V_O+2H near the interface of a-SiO2 on a-InGaZnO4 (model 2), in the amorphous SiO2, 0.4 Å away from interface 1 by hybrid DFT (HSE06) (remark: one site in one model; includes a wider rearrangement of the stack; not checked against measurements) -> energy required to remove 2 H as free atoms, with the charge staying at +2 7.11 eV, energy required to remove 2 H as free atoms, with the charge staying at 0 4.43 eV, E_bind(2 H) referenced to free atoms, positive for binding, at EF = EC of a-InGaZnO4 4.96 eV